First-principles data

Hf<sub>3</sub>N<sub>4</sub> (space group I-43d, #220) by DFT (PBEsol) -> atomic volume 15 Å^3/atom
F<sub>3</sub>Lu (space group P-3m1, #164), shear strain of +1.5% between the [1-100] and [11-20] directions by DFT (PBEsol) -> E<sub>strain</sub> 0.571 meV per atom, shear stress component 0.895 GPa